{"formula": "Ag substituting for Ti at the (113) twin boundary in C54 TiSi2", "case": "most stable site, one solute atom per 0.72 nm², with a the shortest axis and c the longest", "xc": "DFT-r2SCAN", "shortest Ag–Si interatomic distance involving the solute [Å]": 2.55, "shortest Ag–Ti interatomic distance involving the solute [Å]": 3.12, "Bader charge of the silver solute [e]": -0.38, "Voronoi volume of the Ag solute [Å³]": 16.3}